r2SCAN+rVV10 run on BaTcO4I (space group C2/m) finished: distance to the next valence band = 0.61 eV
r2SCAN+rVV10 run on Ba3As2 (space group I-42d) finished: distance to the next valence band = 0.00 eV
r2SCAN+rVV10 run on YGaSe2 (space group R-3m) finished: distance to the next valence band = 1.79 eV
r2SCAN+rVV10 run on monoclinic CsBi (space group No. 14) finished: distance to the next valence band = 0.00 eV
r2SCAN+rVV10 run on triclinic C11H8Cl2N2OS (space group No. 2) finished: distance to the next valence band = 0.08 eV
r2SCAN+rVV10 run on triclinic C20H15NO3 (space group No. 2) finished: distance to the next valence band = 0.17 eV
r2SCAN+rVV10 run on monoclinic Sr2AuP (space group No. 11) finished: distance to the next valence band = 0.09 eV
r2SCAN+rVV10 run on monoclinic KTl3In2Cl6 (space group No. 12) finished: distance to the next valence band = 0.24 eV
r2SCAN+rVV10 run on Ba2BiSbS5 (space group Cmc21) finished: distance to the next valence band = 0.84 eV
r2SCAN+rVV10 run on monoclinic C10H14O4 (space group No. 5) finished: distance to the next valence band = 0.02 eV
r2SCAN+rVV10 run on trigonal ordered MgTe0.5Se0.5 (space group No. 156) finished: distance to the next valence band = 0.00 eV
r²SCAN run on tetragonal Ag2BeSiS4 (space group No. 82) finished: distance to the next valence band = 0.25 eV
r2SCAN+rVV10 run on PtTeCl2 (space group P21/m) finished: distance to the next valence band = 0.39 eV
r2SCAN+rVV10 run on orthorhombic RaPoI (space group No. 71) finished: distance to the next valence band = 0.09 eV
r²SCAN run on orthorhombic SrEr2S4 (space group No. 62) finished: distance to the next valence band = 0.06 eV
r²SCAN run on tetragonal Li2HfTiIr2Ge2 (space group No. 115) finished: distance to the next valence band = 0.05 eV
r2SCAN+rVV10 run on rhombohedral LiTlCa2Cl6 (space group No. 146) finished: distance to the next valence band = 0.78 eV
r²SCAN run on trigonal Tl2Ba3UO9 (space group No. 164) finished: distance to the next valence band = 0.00 eV
r²SCAN run on tetragonal ordered Ba0.8Sr0.2O (space group No. 87) finished: distance to the next valence band = 0.06 eV
r2SCAN+rVV10 run on orthorhombic SnS2 (space group No. 72) finished: distance to the next valence band = 0.05 eV
r2SCAN+rVV10 run on AsSeI (space group P21/c) finished: distance to the next valence band = 0.15 eV
r²SCAN run on monoclinic La2Be2O5 (space group No. 15) finished: distance to the next valence band = 0.15 eV
r²SCAN run on Suzuki-type Li6MgCl8 (space group No. 225) finished: distance to the next valence band = 0.00 eV
r²SCAN run on monoclinic AgScF4 (space group No. 14) finished: distance to the next valence band = 0.20 eV